First-principles data

At the HSE06 level, IrPdSi2 (No. 31) shows a calculated band gap of 0.00 eV.
According to r²SCAN0, BaCdBO3F (No. 174) (on the lattice of BaZnBO3F) has a calculated band gap of 5.55 eV.
According to GGA-PBEsol, SrLaAl2Si2 (No. 164) has a calculated band gap of 0.00 eV.
According to LDA, Be2Ru (P63/mmc) has a calculated band gap of 0.00 eV. Experimentally, Be2Ru (phase not stated) has a band gap of 0 eV (a metal, no gap).